According to WC, tetragonal Li2FeCoP2 (P-4m2, tetragonal) has a formation energy per atom of -0.71 eV atom⁻¹.

At the GGA-PBEsol level, tetragonal MgSnZn2O4 (P-42m, tetragonal) (remark: doubtful) shows a me* of 0.41 m_0.